Computed values

Crystal, System, Theory, Remark, C_Q (e²qQ/h) of ⁶⁷Zn [MHz]
amorphous InGaZnO4 (cooled at 3 K/ps), "Zn atom (bonded to 4 O; 3.84 Å from the defect) at an O vacancy (charge 0; the missing O was bonded to 3 Ga; nearest metals Ga at 1.7 Å, Ga at 1.9 Å, Ga at 2.4 Å, Ga at 2.8 Å and Zn at 3.3 Å)", HSE06 on r2SCAN geometries, such values missed their lab check; a learned potential made the glass, -14.8